First-principles data

Crystal & Case & Method & Remark & Cl-Ga bond distance [Å] & Cl(adsorbate)-Ir(surface) bond distance [Å] & Height above the topmost non-hydrogen atom of the adsorbate-free surface [Å] \\
\hline
Ir(111) with one fcc-bound O atom per four top-layer Ir atoms (2×2 periodicity) & Cl atom (bonded to Ga, and to Ir of the surface) of intact adsorbed GaCl3, adsorbate coverage of 0.98 per nm² & r2SCAN+rVV10 & at best metastable, as a reacted form is lower & 2.30 & 2.44 & 1.2 \\